Calculated properties

Crystal, Symmetry, Functional, γ_surf [J m⁻²]
(001)-oriented hafnium tungstate surface, "C2/m, No. 12", r2SCAN, 0.23